According to PBEsol on r2SCAN+rVV10 geometries, a shorted capacitor of wurtzite Al0.67Sc0.33N (0001) between W(110) electrodes (8 cation planes thick, ordered alloy with zigzag chains of the rarer cation, bcc W strained to fit the film, abrupt single-domain model, polarized from bottom to top, with one N moved from the film's outermost layer into the electrode at the bottom interface, one per 83 Å², neutral cell) (remark: not checked against measurements) has an energy cost of moving the N atom from the film into the electrode of 1.69 eV.